When the point defect H_i in hexagonal GeO2 (charge 0, spin 1/2, about C1 symmetry, nucleus: Ge with 3 O at 1.78 to 1.82 Å, with the most spin) is calculated with DD-PBE0 on HSE06 geometries (remark: this charge is never the stable one; the sign means little, as η is near 1), the quadrupole coupling eQVzz/h of ⁷³Ge is 28.4 MHz.